Simulation summary

* AsTe (#225), under biaxial strain of +1% in the (001) plane: SevenNet-l3i5 (machine-learned potential) energy relative to the unstrained cell 2.661 meV/atom, mean in-plane stress, positive in tension 1.612 GPa
* Ag$_{3}$AuI$_{4}$ (#156), under biaxial strain of -0.5% in the (0001) plane: PET-OMAD-S+D3(BJ) (machine-learned potential) energy relative to the unstrained cell 0.278 meV/atom, mean in-plane stress, positive in tension -0.321 GPa
* GaN, under biaxial strain of +0.5% in the (0001) plane: GFN1-xTB (tight binding) energy relative to the unstrained cell 0.435 meV/atom, mean in-plane stress, positive in tension 1.070 GPa
* AgZn$_{3}$ (#187), under biaxial strain of +1.2% in the (0001) plane: PET-OMAD-S (machine-learned potential) energy relative to the unstrained cell 1.760 meV/atom, mean in-plane stress, positive in tension 1.578 GPa
* β-PbO$_{2}$ (#136), +0.8% uniaxial strain parallel to [110]: PET-OMat-S (machine-learned potential) energy relative to the unstrained cell 0.488 meV/atom, uniaxial stress, positive in tension 1.326 GPa
* ZrPtSi$_{2}$ (#31), under biaxial strain of -1.2% in the (010) plane: PET-OMat-S (machine-learned potential) energy relative to the unstrained cell 3.466 meV/atom, mean in-plane stress, positive in tension -3.006 GPa
* HfTi$_{3}$O$_{8}$ (#8), under biaxial strain of +3.6% in the (001) plane: MACE-MPA-0 (machine-learned potential) (remark: doubtful) energy relative to the unstrained cell 21.69 meV/atom, mean in-plane stress, positive in tension 6.883 GPa
* Li$_{2}$TaNbO$_{6}$ (#38), +1.5% biaxial strain parallel to (100), zero out-of-plane strain: PET-OMat-S (machine-learned potential) energy relative to the unstrained cell 2.642 meV/atom, mean in-plane stress, positive in tension 1.885 GPa